Calculations on interstitial O in rhombohedral Bi₃SbTe₆ in R-3m, no. 166 (an ordered alloy) with DD-RSH-CAM yield a distance from the O atom to its nearest neighbour, Sb (charge 0) of 1.96 Å and a distance from the O atom to its nearest neighbour, Sb (charge -2) of 2.04 Å.